DFT results

We ran HSE06 on r2SCAN+rVV10 geometries on Nd-doped anatase TiO2 with 2 Nd substituting for Ti and 1 oxygen vacancy per 16 formula units (most stable arrangement identified, cell fully relaxed at 0 GPa) (remark: the same calculation in r2SCAN+rVV10 missed its lab check; the rutile cell is partly reconstructed; the rutile cell can't hold a distortion that may lower it; the anatase cell is partly reconstructed; the frozen 4f shell biases this method; these methods wrongly put other TiO2 phases below rutile) and found that its energy with the rutile phase taken as zero is -77.0 meV per formula unit.
We ran DFT (LDA) on anatase (TiO2)_16 containing 1 substitutional Ce at Ti positions (no external stress) (remark: the same calculation in r2SCAN+rVV10 missed its lab check; the rutile cell can't hold a distortion that may lower it; these methods wrongly put other TiO2 phases below rutile) and found that its energy with the rutile phase taken as zero is -21.1 meV per formula unit.
We ran DFT-PBEsol on anatase-type TiO2 containing 1 interstitial H and 1 Ti-site Nd for every 16 formula units (most stable arrangement identified, cell fully relaxed at 0 GPa) (remark: the same calculation in r2SCAN+rVV10 missed its lab check; the rutile cell is partly reconstructed; the rutile cell can't hold a distortion that may lower it; these methods wrongly put other TiO2 phases below rutile) and found that its energy with the rutile phase taken as zero is -52.3 meV per formula unit.
We ran DFT (LDA) on Sc/W-substituted TiO2 with the α-PbO2 crystal structure (2 Ti-site Sc and 1 Ti-site W per 16 f.u.) (most stable arrangement identified, cell fully relaxed at 0 GPa) (remark: the same calculation in r2SCAN+rVV10 missed its lab check; the rutile cell can't hold a distortion that may lower it; these methods wrongly put other TiO2 phases below rutile; the α-PbO2-type cell's phonons weren't tested) and found that its energy with the rutile phase taken as zero is -33.5 meV per formula unit.